crystal; symmetry; system; theory; remark; lowest antisite pair formation energy [eV]
Sc2FeCo5Si2; P4/mbm; elements: metals; r2SCAN meta-GGA; -; 0.89
PaCo3; P63/mmc; elements: metals; r2SCAN meta-GGA; -; 2.67
Cu3MoAsSe3; Pma2; elements: metals; r2SCAN meta-GGA; another defect is cheaper; 2.51
AlB3C3; R-3c; elements: metals; r2SCAN meta-GGA; -; 1.94
Ag2GaBO4; I-4; -; r2SCAN meta-GGA; -; 0.73
BaPdSnS4; I4/mcm; elements: metals; r2SCAN meta-GGA; -; 3.37
LiLa3MgO6; R-3c; elements: metals; r2SCAN meta-GGA; -; 0.38
NaTmZrSe4; P2/c; elements: metals; r²SCAN+rVV10; -; 0.10
C49 zirconium disilicide; -; elements: metals; r2SCAN meta-GGA; -; 3.83
La2Mn3RhP4; P-4m2; -; r2SCAN meta-GGA; -; -0.25
Cu2HgO4; I41/a; elements: metals; r2SCAN meta-GGA; -; 2.44
Ba2AgHfAsO3; P4/nmm; elements: metals; r2SCAN meta-GGA; -; 2.50
gadolinium titanium tantalate (GdTiTaO6); Pnc2; elements: metals; r2SCAN meta-GGA; -; 0.13
Co3Ir3Al2; P4/mmm; elements: metals; r2SCAN meta-GGA; -; 0.69
BaAgScSeS2; P2_1/m; elements: metals; r2SCAN meta-GGA; -; 1.34
Cs6GaSb3; P2_1/m; elements: metals; r²SCAN+rVV10; -; 1.76
BaAg2SiS4; I-42m; elements: metals; r2SCAN meta-GGA; another defect is cheaper; 1.96
TiMnP; Pnma; elements: metals; r2SCAN meta-GGA; -; 1.91
LaRu2Ge2; I4/mmm; elements: metals; r2SCAN meta-GGA; -; 3.48
ScCo; Pm-3m; elements: metals; r2SCAN meta-GGA; -; 3.04
KCuThSeS2; Cmcm; elements: metals; HSE06 hybrid DFT; another defect is cheaper; 2.66
Zr3Sb; P4_2/n; elements: metals; r2SCAN meta-GGA; -; 2.98
ThCu2P2; P-3m1; elements: metals; r²SCAN+rVV10; -; 3.78
Y2Po3; R-3m; elements: metals; r2SCAN meta-GGA; another defect is cheaper; 6.17